w-AlN, hafnium–yttrium defect pair (Hf_Al–Y_Al), charge -1, spin 1, about Cs symmetry, nucleus: Al with 4 N at 1.88 to 1.90 Å, 5.44 Å from the atom with the most spin, mean of 2 alike by DFT-HSE06 (remark: the isotropic part lacks core polarization) → principal ²⁷Al hyperfine value (smallest in size) 6.75 MHz, principal ²⁷Al hyperfine value (middle in size) 6.79 MHz, principal ²⁷Al hyperfine value (largest in size) 8.05 MHz